First-principles data

Compound & Symmetry & Case & Theory & Remark & Result \\
\hline
cubic Ge & Fd-3m, No. 227 & under uniaxial tension along [111], all other stress components relaxed & r2SCAN & - & volume strain εV in tension at ε = 1% 0.7 %; volume strain εV in tension at ε = 2.5% 1.9 %; volume strain εV in tension at ε = 5% 3.8 %; volume strain εV in tension at ε = 7.5% 5.9 %; volume strain εV in tension at ε = 10% 7.9 %; volume strain εV in tension at ε = 12.5% 10.1 % \\
InGaZnO4 quenched into the amorphous state at 270 K ps⁻¹ & - & O atom (neighbours Ga at 1.77 Å (which has 4 O), Ga at 1.86 Å (4 O), In at 2.10 Å (5 O); 3.3 Å from the defect) at an O vacancy (charge +2; the missing O was bonded to 1 In and 2 Ga; nearest metals Ga at 2.1 Å, In at 2.2 Å, Ga at 2.4 Å, Zn at 3.0 Å and Ga at 3.0 Å) & LAK on r2SCAN geometries & such values missed their lab check; a learned potential made the glass; includes a lasting rearrangement of the glass & ¹⁷O C_Q 5.38 MHz; quadrupolar asymmetry 0.73 \\
orthorhombic Au2Ca & Imma, No. 74 & structure optimized with r2SCAN, axes chosen so that c > b > a & r2SCAN + Boltzmann transport with a constant mean free path & not checked against measurements & transverse orbital magnetoresistance ratio averaged over three axes for field times mean free path of 100 T nm 2.5 %; transverse orbital magnetoresistance ratio averaged over three axes for field times mean free path of 1000 T nm 48 %; orbital LMR at B × MFP = 100 T nm (mean of three axes) 1.4 %; orbital LMR at B × MFP = 1000 T nm (mean of three axes) 22 % \\
amorphous SiO2 surface with an OH density of 4.1 nm⁻² & - & bis(tert-butylimido)bis(dimethylamido)molybdenum adsorbed on a full inhibitor layer of butylphosphonic acid (bound by BuPO3H2 + OH* → PC4H10O3* + H2O; 3.4 per nm²), simulation cell cross-section 1.45 nm² & HSE06-D3(BJ)//r2SCAN+rVV10 & not checked against measurements; one patch of a glass that a learned potential made; the slab has a lower form & molecular adsorption energy (negative if bound) -0.99 eV \\
β-Ga2O3 & - & Ga vacancy defect neighboring a substitutional F impurity at the O site (VGa–FO), charge -2, on the Ga site with 4 O at 1.84 to 1.87 Å, the Ga site with 4 O at 1.84 to 1.87 Å, the Ga site with 4 O at 1.84 to 1.87 Å and the O site with 3 Ga at 1.84 to 1.94 Å, atom: F with 2 Ga at 1.96 Å and 1 O at 2.55 Å, part of the defect & r2SCAN ΔSCF & such values missed their lab check, which had only other elements & F 1s binding energy minus that of fluorine substituting for oxygen in charge state +1 -1.94 eV; initial-state term of ΔEB(F 1s) (reference: F on the O site, defect charge +1) -2.09 eV; final-state component of the F 1s CLS (vs. F_O with q = +1) 0.15 eV \\
Si(100)-(2×1) with one H on each dimer atom and adsorbed TiI4 & - & not dissociated, surface concentration 0.85E14 cm-2 & HSE06-D3//r2SCAN+rVV10 & not checked against measurements & energy of adsorption, negative when adsorption is favorable -0.81 eV \\
fluorinated monoclinic HfO2(-111), with 18.3 F per nm² & - & C atom (bonded to H and 2 C; one of 3 alike) of intact adsorbed pyridine, coverage 0.76 per nm² & r2SCAN ΔSCF on r2SCAN+rVV10 geometries & its lab check passed, but had no case like this; the surface is metastable, as it has a lower form; a bond of the surface opens & C 1s XPS peak position on a binding-energy scale zeroed at the adsorbate-free surface's vacuum level and calibrated with one measured line 291.40 eV \\
aqueous conversion of [RuO2(H2O)4]²⁺ (octahedral, triplet) to [RuO2(H2O)4]²⁺ (octahedral, singlet) & - & - & ωB97M-V/SMD//B3LYP-D4 with no outer waters & not checked against measurements & standard ΔG at 25 °C 23.8 kJ/mol \\
the reaction BH3* → BH2* + H* on Ir(111) & - & - & RPBE//rev-vdW-DF2 & the saddle is mainly another motion than the bond's breaking; further bonds break past the saddle; the top lies below the separated reactants or products & ETS − EIS, with the adsorbed reactant as initial state 0.00 eV; TS energy vs. gas-phase reactant -2.15 eV \\
H2O* + O* → 2 OH* on the Ni(111) surface & - & - & rev-vdW-DF2 & not checked against measurements & ΔE_rxn (species adsorbed separately) -0.25 eV \\
an isolated pair of neutral H and Xe atoms & - & lowest electronic state found, the interaction energy over the bare nuclei's repulsion & scalar-relativistic r2SCAN & not checked against measurements & screening function φ(0.6 Å) 0.0665; screening function φ(0.7 Å) 0.0494; screening function φ(0.8 Å) 0.0365; screening function φ(0.9 Å) 0.0268; screening function φ(1 Å) 0.0199; screening function φ(1.1 Å) 0.0149 \\
Sc-substituted polar orthorhombic Hf0.5Zr0.5O2 with Sc on 6.25% of cation sites and 1.56% of the O sites vacant to compensate it & - & σ = 0, one Hf15Zr15Sc2O63 SQS supercell, coherent polarization reversal with polar/spacer layer exchange & LDA & not checked against measurements & energy of the polarization-reversed state with respect to the starting state, for a fixed dopant arrangement 15.0 meV per formula unit; half of the polarisation reversal 2P_s along the c-axis 52.5 μC/cm² \\
bare copper(111) & - & reaction HfCp(NMe2)3 → C11H22HfN3* + H* (by C-H scission; HfCp(NMe2)3 = (cyclopentadienyl)tris(dimethylamido)hafnium) at a full inhibitor layer of pivalic acid (bound by tBuCOOH → C5H9O2* + ½ H2; 3.4 per nm²), simulation cell cross-section 1.48 nm² & r2SCAN+rVV10 & not checked against measurements; an unconfirmed saddle; the inhibitors move aside, over an unknown barrier & ETS − E(separated reactants) 0.90 eV; activation barrier relative to the adsorbed state 1.52 eV; transition-state destabilization by the inhibitor (positive if raised), inhibited minus uninhibited surface at their respective best sites 1.54 eV \\
amorphous InGaZnO_x (In/Ga/Zn molar ratio 1/4/1) & - & Zn atom (neighbours O at 2.00, 2.01, 2.05, 2.07 and 2.30 Å; H at 1.75 Å; nearest metal Ga at 2.99 Å; 1.75 Å from the defect) at interstitial H (charge 0; as H on metal; nearest metals Zn at 1.7 Å, Ga at 2.1 Å, Ga at 2.6 Å, Ga at 2.7 Å and Ga at 3.1 Å) & r2SCAN & a learned potential made the glass; this form is never the stable one in HSE06 & Ns↑ − Ns↓ in the atom's PAW sphere -0.001 electrons; p contribution to the atom's net spin in its projector augmented-wave (PAW) sphere 0.011 electrons; l = 2 spin population in the atom's PAW augmentation sphere 0.072 electrons \\
amorphous InGaZnO_x (In/Ga/Zn molar ratio 1/3/2) & - & Ga atom (bonded to 5 O; 2.44 Å from the defect) at an O vacancy holding two H (charge +2; as one H on metal and a hydroxyl; the missing O was bonded to 1 Ga and 3 Zn; nearest metals Ga at 1.7 Å, Zn at 2.1 Å, Zn at 2.2 Å, Zn at 2.7 Å and Ga at 3.0 Å) & r2SCAN & such values missed their lab check; a learned potential made the glass; includes a lasting rearrangement of the glass & nuclear quadrupole coupling constant C_Q of ⁷¹Ga 17.7 MHz; quadrupolar asymmetry 0.50 \\
cubic AlP & - & substitutional Mg impurity at the Al site (MgAl), each chemical potential set to the energy per atom of the pure element & r2SCAN with HSE06 band edges & not checked against measurements & formation energy (EF = Eg/2) 0.89 eV; q minimizing the formation energy E_f(q) at EF = Eg/2 above the VBM -1 e \\
gaseous SnCl⁻ & - & triplet, anion of: tin monochloride & r2SCAN-D4//ωB97X-D3(BJ) & the singlet is spin-contaminated, so the true gap is probably about twice this & relative electronic energy of the singlet (triplet = 0) 0.20 eV \\
pseudomorphic Rh on Au(110) & - & - & RPBE & the same calculation in r2SCAN+rVV10 missed its lab check on wetting; two layers have merged into one denser, buckled layer & energy per atom to add ML 3, referenced to strain-free bulk metal 0.19 eV \\
amorphous Ta2O5 with 4.7 OH per nm² & - & reaction C5H13O2Si* + H* → C3H8 + C2H6O2Si* at a full inhibitor layer of trimethoxy(propyl)silane (bound by Si(nPr)(OMe)3 + H* → SiC5H13O2* + CH4O; 1.6 per nm²), 1.27 nm² cell & optB88-vdW//r2SCAN+rVV10 & r2SCAN+rVV10 missed its lab check on layers' densities and losses; one patch of a glass that a learned potential made; the slab has a lower form & barrier height 1.83 eV; reaction energy to the separated products 0.57 eV \\
reaction Co(CH3C(O)CHC(CH2)O)(acac)* → Co(acac)* + CH3C(O)CHC(CH2)O* on Al/Co-terminated CoAl(110) & - & acac: acetylacetonate & harmonic transition-state theory on RPBE//rev-vdW-DF2 & the program warned about an electronic state; the barrier may be far too high, as the path may not begin at the reactant's lowest pose; DFT didn't follow the whole path & log10(k1/s⁻¹), forward step, T = 200 °C 10.8; log10(k1/s⁻¹), forward step, T = 300 °C 11.3; log10(k1/s⁻¹), forward step, T = 400 °C 11.6; log10(k_rev/s⁻¹) at 300 °C, per site at unit coverages 9.0 \\
amorphous In-Ga oxide (In:Ga = 1:2) & - & Ga atom (bonded to 5 O; 3.49 Å from the defect) at an O vacancy (charge 0; the missing O was bonded to 1 In and 2 Ga; nearest metals Ga at 1.6 Å, Ga at 1.7 Å, In at 2.2 Å, In at 3.3 Å and Ga at 3.5 Å) & LAK on r2SCAN geometries & such values missed their lab check; a learned potential made the glass & nuclear quadrupole coupling constant C_Q of ⁷¹Ga -10.0 MHz \\
C in place of N at the 180° domain wall on (21-30) in wurtzite AlN & - & an IDB* with a kink every 2½ cells, whose step moves those kinks, charge -1, one defect per 82 Å² of wall & HSE06 on r2SCAN+rVV10 geometries & not checked against measurements & total barrier to moving the same area of domain wall with no defect present 1.011 eV \\
gas-phase reaction Ti(CH2Ph)(NMe2)3 → Ti(NMe2)3 + CH2Ph & - & - & a collision-limit estimate on r2SCAN-D4//PBE0-D3(BJ) & not checked against measurements & log10 of the upper limit to the high-pressure-limit rate constant (s⁻¹) at 200 °C -5.8; log10 of the upper limit to the high-pressure-limit rate constant (s⁻¹) at 300 °C -1.3; log10 of the upper limit to the high-pressure-limit rate constant (s⁻¹) at 400 °C 1.9 \\
the gas-phase reaction InMe2(NiPr2) → InMe2 + NiPr2 & - & - & PBE0-D3(BJ) & not checked against measurements & bond dissociation energy at 298 K (as an enthalpy) 244.9 kJ/mol; entropy of reaction at 298 K and 1 bar 198 J/(mol K) \\